{"compound": "hydroxylated β-Ga2O3(010) at a terminal OH coverage of 5.8 nm⁻² and a bridging OH coverage of 5.8 nm⁻²", "system": "C atom (in C4H10AlO; bonded to 3 H and C; one of 2 alike) of the adsorbed product of the step O-H* + AlMe2(OiPr) → O-AlMe(OiPr)* + CH4, coverage 0.73 × 10¹⁴ cm⁻²", "method": "PBEsol ΔSCF on r²SCAN+rVV10 geometries", "remark": "its lab check passed, but had no case like this; the product may have lower forms", "core-level C 1s binding energy (from the vacuum level of the adsorbate-free surface, calibrated to one measured line) [eV]": 289.67}
{"compound": "Zn diffusion along the Σ5 (310)[001] symmetric tilt grain boundary in fcc Rh", "method": "RPBE", "remark": "the same calculation in r2SCAN missed its lab check; may depend on the cell's width", "activation energy including any defect formation (along [1-30]) [eV]": 1.29, "activation energy in the easiest direction minus the bulk's [eV]": -1.96, "activation energy in the easiest direction minus the bulk's, plus the segregation energy [eV]": -2.10}
{"compound": "hydroxylated rutile SnO2 (110) surface with terminal and bridging OH densities of 4.7 and 4.7 nm⁻² respectively", "system": "reaction O-H* + O-SnMe(NMe2)2* → (O)2SnMe(NMe2)* + HNMe2 (later ligand exchange; following O-H* + SnMe(NMe2)3 → O-SnMe(NMe2)2* + HNMe2; the grafted Sn is bonded to one O and one OH of the surface), periodic surface cell, 1.29 nm²", "method": "r²SCAN+rVV10", "remark": "not checked against measurements; other bonds change too; sensitive to the slab's thickness", "reaction energy (to the separated products) [eV]": 0.82, "reaction energy (to the adsorbed products, before desorption) [eV]": -0.07, "desorption energy of the gaseous product [eV]": 0.88}
{"compound": "vacant O site near the interface of orthorhombic-phase HfO2(100) on amorphous SiO2", "system": "0.7 Å into the orthorhombic HfO2 from interface 1, total charge +2, reaction: H in the O vacancy + H on a nearby anion → the vacancy + H2", "method": "HISS + transition-state theory with a kT/h prefactor", "remark": "one path at one site in one model; not checked against measurements", "log10 of the zero-point-corrected forward rate per second (at 125 °C)": -1.4, "log10 of the zero-point-corrected forward rate per second (at 400 °C)": 4.7, "log10 of the zero-point-corrected reverse rate per second (at 125 °C)": 10.2, "log10 of the zero-point-corrected reverse rate per second (at 400 °C)": 11.5}
{"compound": "V_O in a-InGaZnO4", "system": "site-averaged, N = 5, O-site neighbors: 2 In, 1 Ga, 1 Zn", "method": "HSE06", "remark": "a learned potential made the glass; not checked against measurements; the RPA puts such levels lower in energy; some of its traps are shallow in r2SCAN, and may ionise in a larger cell", "transition level below conduction band (+2/0) [eV]": -0.08, "transition level below conduction band (+2/0, after any downhill hop at each charge) [eV]": -0.29}
{"compound": "NO on CH2CHCH2-precovered Mo(110) (2.7 CH2CHCH2/nm²)", "system": "cell cross-section 1.12 nm^2", "method": "rev-vdW-DF2", "net Bader charge on the adsorbate [e]": -1.45, "work function change on adsorption [eV]": 0.14, "highest harmonic wavenumber of the adsorbate [cm-1]": 645}
{"compound": "N dangling bond (backed by two Si) with S in place of the N near the interface of Si3N4 on the polar faces of GaN", "system": "2.7 Å into amorphous Si3N4 from interface 1 (Ga face, (0001), of GaN)", "method": "r²SCAN", "remark": "one site in one model; shallow levels aren't counted", "stable charge with the Fermi level at the VBM of GaN [e]": 2, "stable charge with the Fermi level at the CBM of GaN [e]": 0.00}
{"compound": "a free-standing (-111) film of 6 cation layers cut from monoclinic (P21/c) HfO2", "system": "with 2 H2O taken up on each face per 44 Å² cell", "method": "r²SCAN on r²SCAN+rVV10 geometries", "remark": "not checked against measurements", "energy relative to the bulk monoclinic (P21/c) phase and free H2O at 0 K [meV per cation]": 50.2}
{"compound": "the reaction SiH2I2* → SiHI2* + H* on Si-terminated tetragonal WSi2(112) precovered with 8.0 Cl per nm²", "system": "1.24 nm² cell", "method": "optB88-vdW//rev-vdW-DF2", "remark": "the same calculation in rev-vdW-DF2 missed its lab check on clean surfaces' barriers; the surface itself rearranges; the layer rearranges into a lower form than its reference; the layer has a lower arrangement that the search missed; counts from the reactant's rearranged layer; the top may be too high, as its layer is in a higher form than the reactant's; may include a further rebuilding of the surface; no saddle was found on the path", "energy of the proposed path's top above the adsorbed reactant [eV]": 1.38, "energy of the proposed path's top above the separately adsorbed products [eV]": 0.56}
{"compound": "rearranged form of amorphous Al2O3 with F, then modified (O replaced by 2 F: 0.9 per nm²)", "system": "recoil ejection of AlF2 from the surface, entire AlF2 fragment knocked perpendicularly away from the surface, initially held by 2 Al–O bonds with its Al atom 1.32 Å lower than the highest atom, lateral cell area 1.11 nm², 0 K", "method": "HSE06 on r²SCAN geometries", "remark": "not checked against measurements; a learned potential made the glass", "frozen-atom removal energy (to take neutral AlF2 far away with every atom frozen) [eV]": 7.78}
{"compound": "MgO", "space_group": "Fm-3m", "system": "F on O's site next to Ga on Mg's site, charge +1, spin 1/2, about C4v symmetry, nucleus: O with 6 Mg at 2.07 to 2.14 Å, 3.67 Å from the atom with the most spin, mean of 4 alike", "method": "HSE06", "remark": "this charge is never the stable one", "principal ¹⁷O hyperfine value (smallest in size) [MHz]": -4.27, "principal ¹⁷O hyperfine value (middle in size) [MHz]": -4.27, "principal ¹⁷O hyperfine value (largest in size) [MHz]": -5.80, "core-polarization part of the isotropic ¹⁷O hyperfine coupling [MHz]": 0.14}
{"compound": "cleavage of SiH3Cl* into SiH2Cl* + H* on a CoSi2(111) slab terminated by Si and pre-covered by 6.3 CH2CHCH2 per nm²", "system": "cell cross-section 1.12 nm^2", "method": "r²SCAN+rVV10//rev-vdW-DF2", "remark": "the same calculation in rev-vdW-DF2 missed its lab check on clean surfaces' barriers; the surface itself rearranges; the barrier may be too high, as the path starts above the reactants' lowest state; the layer rearranges into a higher form than its reference, and a lower one may exist; the search may have missed a lower arrangement of the layer; a lower path may have been missed; DFT didn't follow the whole path", "activation barrier from the adsorbed reactant [eV]": 2.07}